Simulation summary

With r2SCAN shifted to the HSE06 gap, we obtain for KTiHF<sub>6</sub> (P1, #1) an onset of direct absorption at 1 per μm of 7.15 eV, a calculated onset above band gap of 0.01 eV, an onset of direct absorption at 10 per μm of 7.51 eV, a direct absorption at 589 nm of 0.00 per μm and an efficiency of an ideal solar cell 0.5 μm thick by direct absorption of 0.0 %. Calculations on C<sub>12</sub>H<sub>17</sub>NS<sub>2</sub> (P2<sub>1</sub>, #4) with r2SCAN+rVV10 shifted to the HSE06 gap yield an onset of direct absorption at 1 per μm of 4.21 eV, a calculated onset above band gap of 0.28 eV, an onset of direct absorption at 10 per μm of 4.71 eV, a direct absorption at 589 nm of 0.00 per μm and an efficiency of an ideal solar cell 0.5 μm thick by direct absorption of 0.0 %. Calculations on RbCrH<sub>2</sub>F<sub>6</sub> (C2/c, #15) with r2SCAN+U+rVV10 shifted to the HSE06 gap yield an onset of direct absorption at 1 per μm of 5.72 eV, a calculated onset above band gap of 0.34 eV, an onset of direct absorption at 10 per μm of 8.29 eV, a direct absorption at 589 nm of 0.00 per μm and an efficiency of an ideal solar cell 0.5 μm thick by direct absorption of 0.0 %. With r2SCAN shifted to the HSE06 gap, we obtain for MgTi<sub>4</sub>(PO<sub>4</sub>)<sub>6</sub> (R-3, #148) an onset of direct absorption at 1 per μm of 4.58 eV, a calculated onset above band gap of 0.23 eV, an onset of direct absorption at 10 per μm of 4.79 eV, a direct absorption at 589 nm of 0.00 per μm and an efficiency of an ideal solar cell 0.5 μm thick by direct absorption of 0.0 %. With r2SCAN+rVV10 shifted to the HSE06 gap, we obtain for C<sub>8</sub>H<sub>9</sub>BrOS (P-1, #2) an onset of direct absorption at 1 per μm of 4.50 eV, a calculated onset above band gap of 0.22 eV, an onset of direct absorption at 10 per μm of 5.76 eV, a direct absorption at 589 nm of 0.00 per μm and an efficiency of an ideal solar cell 0.5 μm thick by direct absorption of 0.0 %. With r2SCAN shifted to the HSE06 gap, we obtain for cesium calcium zinc fluoride (Cs<sub>4</sub>CaZn<sub>3</sub>F<sub>12</sub>) (R-3m, #166) an onset of direct absorption at 1 per μm of 8.67 eV, a calculated onset above band gap of 1.01 eV, an onset of direct absorption at 10 per μm of 9.15 eV, a direct absorption at 589 nm of 0.00 per μm and an efficiency of an ideal solar cell 0.5 μm thick by direct absorption of 0.0 %. Calculations on Sr2CrCl6 (P21/c) with r2SCAN+U+rVV10 shifted to the HSE06 gap yield an onset of direct absorption at 1 per μm of 3.40 eV, a calculated onset above band gap of 0.06 eV, an onset of direct absorption at 10 per μm of 6.01 eV, a direct absorption at 589 nm of 0.00 per μm and an efficiency of an ideal solar cell 0.5 μm thick by direct absorption of 0.6 %. Calculations on rubidium thallium cadmium chloride (RbTl<sub>2</sub>CdCl<sub>5</sub>) (Immm, #71) with r2SCAN+rVV10 shifted to the HSE06 gap yield an onset of direct absorption at 1 per μm of 4.19 eV, a calculated onset above band gap of 0.14 eV, an onset of direct absorption at 10 per μm of 5.03 eV, a direct absorption at 589 nm of 0.00 per μm and an efficiency of an ideal solar cell 0.5 μm thick by direct absorption of 0.0 %. With r2SCAN+U shifted to the HSE06 gap, we obtain for SrNiF5 (P212121) an onset of direct absorption at 1 per μm of 3.19 eV, a calculated onset above band gap of 0.11 eV, an onset of direct absorption at 10 per μm of 3.36 eV, a direct absorption at 589 nm of 0.00 per μm and an efficiency of an ideal solar cell 0.5 μm thick by direct absorption of 2.9 %. Calculations on AcWO4F (C2/m) with r2SCAN shifted to the HSE06 gap yield an onset of direct absorption at 1 per μm of 6.42 eV, a calculated onset above band gap of 0.24 eV, an onset of direct absorption at 10 per μm of 6.68 eV, a direct absorption at 589 nm of 0.00 per μm and an efficiency of an ideal solar cell 0.5 μm thick by direct absorption of 0.0 %. With r2SCAN shifted to the HSE06 gap+SOC, we obtain for Cs2RbTlF4 (P2/m) an onset of direct absorption at 1 per μm of 5.21 eV, a calculated onset above band gap of 0.15 eV, an onset of direct absorption at 10 per μm of 5.37 eV, a direct absorption at 589 nm of 0.00 per μm and an efficiency of an ideal solar cell 0.5 μm thick by direct absorption of 0.0 %. With r2SCAN+rVV10 shifted to the HSE06 gap, we obtain for C<sub>16</sub>H<sub>20</sub>Br<sub>4</sub>CdN<sub>6</sub>O<sub>8</sub> (P-1, #2) an onset of direct absorption at 1 per μm of 5.04 eV, a calculated onset above band gap of 0.21 eV, an onset of direct absorption at 10 per μm of 5.08 eV, a direct absorption at 589 nm of 0.00 per μm and an efficiency of an ideal solar cell 0.5 μm thick by direct absorption of 0.0 %. With r2SCAN shifted to the HSE06 gap, we obtain for CaBi<sub>3</sub>O(PO<sub>4</sub>)<sub>3</sub> (P2<sub>1</sub>/m, #11) an onset of direct absorption at 1 per μm of 4.03 eV, a calculated onset above band gap of 0.80 eV, an onset of direct absorption at 10 per μm of 4.94 eV, a direct absorption at 589 nm of 0.00 per μm and an efficiency of an ideal solar cell 0.5 μm thick by direct absorption of 0.5 %. With r2SCAN shifted to the HSE06 gap, we obtain for Gd<sub>3</sub>SbO<sub>7</sub> (Cmcm, #63) an onset of direct absorption at 1 per μm of 5.14 eV, a calculated onset above band gap of 0.51 eV, an onset of direct absorption at 10 per μm of 5.68 eV, a direct absorption at 589 nm of 0.00 per μm and an efficiency of an ideal solar cell 0.5 μm thick by direct absorption of 0.0 %. With r2SCAN+U shifted to the HSE06 gap, we obtain for Li2CoSiO4 (Pmn21) an onset of direct absorption at 1 per μm of 5.11 eV, a calculated onset above band gap of 0.13 eV, an onset of direct absorption at 10 per μm of 6.14 eV, a direct absorption at 589 nm of 0.00 per μm and an efficiency of an ideal solar cell 0.5 μm thick by direct absorption of 0.0 %. Calculations on Al<sub>9</sub>CrO<sub>12</sub>(BO<sub>3</sub>)<sub>2</sub> (P1, #1) with r2SCAN+U shifted to the HSE06 gap yield an onset of direct absorption at 1 per μm of 6.98 eV, a calculated onset above band gap of 1.38 eV, an onset of direct absorption at 10 per μm of 7.53 eV, a direct absorption at 589 nm of 0.00 per μm and an efficiency of an ideal solar cell 0.5 μm thick by direct absorption of 0.0 %.